First-principles data

compound & space group & case & theory & remark & result & observed \\
\hline
L10 CuNi & #123 & - & EAM (force field) & - & shear modulus (Hill average) 65.17 GPa; Young's modulus (Hill average) 171.5 GPa; energy of mixing from Cu and Ni in the Fm-3m structure 22.15 meV/atom; Poisson's ratio (Hill average) 0.316; longitudinal speed of sound in a polycrystal 5.249 km/s; transverse speed of sound in a polycrystal 2.724 km/s & Cu0.5Ni0.5 (alloy, Fm-3m): Young's modulus = 200 GPa (film, homogeneous annealed foil, (111) texture, in-plane, microtensile test) \\
Ge3N4 & I-43d & C substituting for N, 1 in 16 & PBE & - & net spin moment of the cell 1 μB; largest spin moment on one atom 0.365 μB & - \\
(11-20)-oriented hexagonal WN surface & #187 & 11.5 Å film & WC & - & work function 4.55 eV & WN (phase not stated): work function = 5 eV \\
NbW2MoSe8 & Pmm2 & Sb substituting for Se (next to 2 Nb and 1 W), 6.25% Sb & r2SCAN+rVV10 & doubtful: the average over energy may be far from the value at the Fermi level itself, and can even change the other way & density of states within about 0.4 eV of the Fermi level 0.257 states/eV per atom & - \\
(11-20)-oriented Pb3SSeTe surface & #156 & 6.4 Å film & HSE06@PBE & - & ionization energy 4.68 eV & - \\
SrCaSTe & #160 & - & PBE & - & lattice constant a 4.382 Å; lattice constant c 21.70 Å; density 3.969 g/cm³; mean distance to the nearest neighbour 3.036 Å; shortest distance between two atoms 2.973 Å & - \\
2H-LiNbS2 & #194 & - & PBE & - & formation energy -1.35 eV/atom & - \\
ordered NbS1.5Te0.5 & #156 & neutral Te(S) (site 3 of 3), 24-atom cell, from the pure elements & optB88-vdW & doubtful: it includes the strain energy of another functional's geometry & formation energy 1.79 eV & - \\
EuRu4P12 & Im-3 & Rh substituting for Ru, 1 in 8 & SevenNet-0 (machine-learned potential) & - & substitution energy -0.24 eV & - \\
Si3CO8 & C2 & neutral O vacancy (site 1 of 4), 24-atom cell, from the pure elements & MACE-MPA-0+D3(BJ) (machine-learned potential) & - & formation energy 5.59 eV & - \\
Ni2GaAs & Pmn21 & (100) surface, 6.9 Å film & PBEsol & - & mean distance to the nearest neighbour 2.315 Å; distance between the film's outermost nuclei 5.516 Å; shortest distance between two atoms 2.281 Å & - \\
FePd & R-3m & Ag substituting for Pd, 25% Ag & PBEsol & - & density of states within about 0.4 eV of the Fermi level 0.926 states/eV per atom; spin polarisation near the Fermi level -67.93 %; net spin moment of the cell 12.51 μB; largest spin moment on one atom 2.971 μB & - \\